Calculated properties

Within r2SCAN meta-GGA, Mn2Ga2C (P63/mmc) is found to have a shear modulus G of 79 GPa and a Young's modulus E of 194 GPa.

Within derived from HSE06, and from the study of self-trapping (r²SCAN, with the carrier's self-interaction removed), with any spin-orbit correction, Mg9S8Cl14 (P-1) is found to have a calculated band gap (including any spin-orbit correction) minus the self-trapped hole level depth of 1.36 eV.